First-principles data

beta-AlF3 | DFT-r2SCAN | electronic permittivity by r2SCAN 1.80